Simulation summary

r2SCAN+rVV10 gives amorphous Zr52Hf28Ti20 oxide (remark: a learned potential made the glass) a mass per unit volume of 6.393 g/cm3, an elastic modulus (E) of 143 GPa, a cation coordination number (mean) of 6.43, an average bond length of 2.094 Å and a formation energy relative to the pure elements of -3.61 eV atom⁻¹.